DFT results

With r2SCAN+rVV10, we obtain for the reaction [C4H10O3Si]H* + HfCp(NMe2)3 → [C4H10O3Si]Hf(C5H5)(NMe2)2* + HNMe2 (HfCp(NMe2)3 = (cyclopentadienyl)tris(dimethylamido)hafnium) at a full inhibitor layer of butyltrihydroxysilane (bound by Si(nBu)(OH)3 + NH2* → SiC4H11O3* + NH3; 3.4 per nm²), less one molecule per cell, on amorphous Si₃N₄ with 4.3×10¹⁴ cm⁻² NH₂ and 4.3×10¹⁴ cm⁻² NH (1.16 nm² supercell) (remark: one patch of a glass that a learned potential made; the reference layer relaxed to a lower form; the slab has a lower form) a reacting H–N bond distance at the saddle point of 1.35 Å, a reacting Hf–O bond distance at the saddle point of 3.33 Å, a reacting O–H bond distance at the saddle point of 1.14 Å and a reacting Hf–N bond distance at the saddle point of 2.16 Å. With r2SCAN+rVV10, we obtain for the reaction O-H* + HfCp(NMe2)3 → O-Hf(C5H5)(NMe2)2* + HNMe2 (HfCp(NMe2)3 = (cyclopentadienyl)tris(dimethylamido)hafnium) at a full inhibitor layer of trimethoxy(propyl)silane (bound by Si(nPr)(OMe)3 + H* → SiC5H13O2* + CH4O; 2.5 per nm²), less one molecule per cell, on amorphous HfO₂ with 6.7×10¹⁴ OH/cm² (1.19 nm² supercell) (remark: one patch of a glass that a learned potential made) a reacting H–N bond distance at the saddle point of 1.72 Å, a reacting Hf–O bond distance at the saddle point of 2.65 Å, a reacting O–H bond distance at the saddle point of 1.00 Å and a reacting Hf–N bond distance at the saddle point of 2.14 Å. With r2SCAN+rVV10, we obtain for the reaction [C4H10O2Si]H* + HfCp(NMe2)3 → [C4H10O2Si]Hf(C5H5)(NMe2)2* + HNMe2 (HfCp(NMe2)3 = (cyclopentadienyl)tris(dimethylamido)hafnium) at a full inhibitor layer of butyltrihydroxysilane (bound by Si(nBu)(OH)3 + H* → SiC4H11O2* + H2O; 2.8 per nm²), less one molecule per cell, on amorphous SiO₂ with 4.1×10¹⁴ OH/cm² (1.45 nm² supercell) (remark: one patch of a glass that a learned potential made; the slab has a lower form) a reacting H–N bond distance at the saddle point of 1.36 Å, a reacting Hf–O bond distance at the saddle point of 3.72 Å, a reacting O–H bond distance at the saddle point of 1.14 Å and a reacting Hf–N bond distance at the saddle point of 2.18 Å.